Calculated properties

oxygen vacancy (V_O) close to the interface between amorphous Al2O3 and amorphous InGa3Zn2O8, 1.6 Å into the amorphous InGa3Zn2O8 from interface 2, at a site bonded to 1 Ga + 2 Zn; HSE06 (remark: one site in one model); net spin magnetic moment in charge state +1 1 μB; nearest Zn–Zn spacing across the vacancy for q = +1 2.63 Å; highest Hirshfeld atomic spin density, on Zn, q = +1 0.21 μB
reaction H2O* + I* → HI* + OH* on the Al/Sc-terminated Al3Sc(111) surface; rev-vdW-DF2 (remark: not checked against measurements); ΔE_rxn (species adsorbed separately) 0.64 eV